DFT results

When PbRb₂P₂S₆ [#166] is calculated with r²SCAN shifted to the HSE06 gap+SOC, the calculated onset above band gap is 0.11 eV, the onset of direct absorption at 10 per μm is 2.12 eV, the direct absorption at 589 nm is 9.4 per μm and the efficiency of an ideal solar cell 0.5 μm thick by direct absorption is 25.9 %. We ran r²SCAN shifted to the HSE06 gap on Sc₃YS₆ [#11] and found that its calculated onset above band gap is 0.65 eV, its onset of direct absorption at 10 per μm is 3.09 eV, its direct absorption at 589 nm is 0.48 per μm and its efficiency of an ideal solar cell 0.5 μm thick by direct absorption is 13.8 %.